Calculated properties

Compound; System; Theory; Remark; Result
clean Ru(0001) surface; "band of the symmetric Ru-N stretch of N bonded to two C and two Ru (mixed with the Ru-C stretch of CH2 bonded to N and Ru; one mode per cell) at the reacting site after the step NMe2* → MeN=CH2* + H* (earlier: NMe2 is adsorbed alone), A_cell = 1.0 nm²"; r2SCAN+rVV10; "such values missed their lab check in r2SCAN+rVV10; the product may have lower forms"; "ω_harm 444 cm⁻¹; harmonic frequency with H replaced by D 417 cm⁻¹"
wurtzite aluminum nitride; Li_{Al}, charge -1, spin 1/2, about C3v symmetry, nucleus: N with 3 Al at 1.82 to 1.85 Å and 1 Li at 1.95 Å, 3.34 Å from the atom with the most spin, mean of 3 alike; r2SCAN on HSE06 geometries; in a test radical the isotropic part was over 25% off the all-electron value; "¹⁴N isotropic hyperfine coupling constant 4.04 MHz; ¹⁴N anisotropic hyperfine constant b (A∥ = a + 2b) 2.49 MHz"